Calculated properties

[DFT-PBEsol] trigonal Sc3CuRu2 [P-3m1] (remark: doubtful: it includes the strain energy of another functional's geometry): formation energy referenced to the Pm-3m phases of ScRu and ScCu = -59.10 meV/atom